Simulation summary

Calculations on the Ir-Au-Be compound Ir2AuBe3 (space group No. 123) with r2SCAN meta-GGA yield a formation energy of -0.52 eV per atom.
With r2SCAN meta-GGA, we obtain for the sodium bismuth indium oxide Na4BiInO6 (space group No. 5) a bulk modulus of 82 GPa.
Calculations on Cd3O2 (space group Cc) with r2SCAN meta-GGA yield a nearest neighbours (Cd–O) of 2.17 Å.
With r2SCAN+rVV10, we obtain for C12H23Al2NO (space group No. 2) a field gradient Vzz (N) of 5.70 ×10²¹ V/m², a field gradient's asymmetry (N) of 0.82, a quadrupole coupling size (N) of 2.82 MHz, a highest NQR line (N) of 2.70 MHz, a field gradient Vzz (O) of -19.3 ×10²¹ V/m² and a field gradient's asymmetry (O) of 0.69.
With r2SCAN+rVV10, we obtain for TlCeTeS (space group No. 160) a nearest neighbours (Ce–S) of 2.85 Å, a nearest neighbours (Ce–Te) of 3.21 Å and a nearest neighbours (Tl–Te) of 3.33 Å.
With r2SCAN meta-GGA, we obtain for the hafnium tantalum nitride Hf3Ta3N (space group No. 227) a states at the Fermi level of 0.89 per eV per atom.
Calculations on the La-Co-In compound La7Co2In2 (space group No. 65) with r2SCAN meta-GGA yield a states at the Fermi level of 1.01 per eV per atom.
Calculations on Ba5Te4Se (space group No. 71) with r2SCAN+rVV10 yield a calculated least direct gap of 2.03 eV and a calculated band gap with spin-orbit coupling of 1.68 eV.
With r2SCAN meta-GGA, we obtain for the hafnium gold carbide Hf3AuC2 (space group No. 194) a states at the Fermi level per eV per atom of its element (Hf 5d) of 0.76, a states at the Fermi level per eV per atom of its element (Au 5d) of 0.14 and a states at the Fermi level per eV per atom of its element (C 2p) of 0.16.
With r2SCAN meta-GGA, we obtain for Rb2PbP2O7 (space group No. 15) a field gradient Vzz (Rb) of -3.37 ×10²¹ V/m², a field gradient's asymmetry (Rb) of 0.19, a quadrupole coupling size (Rb) of 10.9 MHz, a highest NQR line (Rb) of 5.47 MHz, a field gradient Vzz (Pb) of 8.58 ×10²¹ V/m² and a field gradient's asymmetry (Pb) of 0.19.
With r2SCAN meta-GGA, we obtain for NpP2ClO8 (space group No. 12) a sizes of spin moments (with spin-orbit coupling, Np) of 1.68 μB.
With r2SCAN meta-GGA, we obtain for CaMgZn4 (space group F-43m) an electrons per atom (filled shells, Zn 3d) of 10 and a band centre from the Fermi level (filled shells, Zn 3d) of -7.67 eV.